MgZrN2 [I41/amd]
functional: DD-r²SCANH
calculated smallest valence-to-conduction band gap at the same k-point: 1.773 eV

Ba4H4IBr3 [I4mm]
functional: SCAN+rVV10
E_f: -1.71 eV per atom

Ta2NbRu [P4/mmm], (100)-plane biaxial strain: -2.25%
functional: r²SCAN
remark: without LO-TO splitting
highest Γ-point phonon frequency: 268 cm^-1

NaSr2InI2Br4 [P1]
functional: GGA-PBEsol
softest optical mode frequency at q = 0 (negative if unstable): 29.46 cm^-1
average electronic part of the relative permittivity: 3.577
n_avg (long-wavelength limit, mean over directions): 1.891

Mg2CdZn2Te5 [R3m]
functional: r²SCAN
E_f: -0.74 eV per atom

Hf3TaAs [Pm-3m]
functional: WC
E_f: 0.41 eV per atom

epsilon-Ti2N [P42/mnm]
functional: DFT-LDA
density of electronic states g(E) within roughly 0.2 eV on either side of the Fermi level: 0.470 states/eV per atom

HfSnSe2Te2 [P3m1]
functional: HSE
remark: doubtful: it includes the strain energy of another functional's geometry
E_f: -0.73 eV per atom

In2GaAlAs4 [R3m]
functional: PBEsol+D3
E_f: -0.28 eV per atom

InAl2 [C2/m]
functional: GGA-PBEsol
E_f: 0.11 eV per atom

MoPt4 [I4/m], (001)-plane biaxial strain: +0.5%
functional: MEAM (force field)
remark: without LO-TO splitting
highest Γ-point phonon frequency: 184 cm^-1

KTlGeCl6 [F-43m], in the unit cell of CsKGeCl6
functional: r²SCANh
calculated smallest valence-to-conduction band gap at the same k-point: 3.350 eV